Computed values

Formula, Symmetry, Method, Result
Y4CoGa3, Pmm2, r2SCAN meta-GGA, C11 81.4 GPa; C12 60.8 GPa; C13 50.7 GPa; C22 118 GPa; C23 42.1 GPa; C33 109 GPa
Al6Ag5, "C2/m, #12", r2SCAN meta-GGA, C46 6.5 GPa
Mn2Co5Ga3, R-3m, r2SCAN meta-GGA, C11 340 GPa; C12 113 GPa; C13 87.9 GPa; C33 365 GPa; C44 81.9 GPa; C14 -46.7 GPa
CaTi2O10P2, "Fdd2, #43", r2SCAN meta-GGA, C44 66.1 GPa; C55 94.3 GPa; C66 76.9 GPa